DFT-PBEsol gives monoclinic Mg₁₂Hf₁₁CrB₄₇C (space group Cm, monoclinic) a shear elastic modulus of 150 GPa and a modulus of elasticity of 357 GPa.

DFT-r2SCAN gives monoclinic Cs₂Na₂SnSi₁₁As₁₀P₂ (space group Pm, monoclinic) a crystal density of 3.31 g/cc, an energy relative to competing phases of 22 meV atom⁻¹ and a cohesive energy of 3.64 eV atom⁻¹.

r2SCAN+D4 gives monoclinic C₁₆H₁₇O₂N (space group P2₁, monoclinic) a net magnetization of 0.0 μ_B/atom.

DFT-r2SCAN gives Gd3AlO6 (space group Cmc21) (remark: the magnetic order is undecided) a net magnetization of 0.7 μ_B/atom.

DFT-r2SCAN predicts that cubic FeOsIrGe(331) surface (space group F4̄3m, cubic) has a surface energy of 1.8 J/m^2.

r2SCAN+rVV10 gives trigonal Nb₃TeBrCl₆ (space group P3m1, trigonal) a shear elastic modulus of 14 GPa and a modulus of elasticity of 36 GPa.

r2SCAN+rVV10 predicts that zinc-blende InP (space group F-43m) has a net magnetization of 0.0 μ_B/atom.

DFT-r2SCAN predicts that orthorhombic Ru₃GaGe₂ (space group P2₁2₁2₁, orthorhombic) has a B0 of 199 GPa.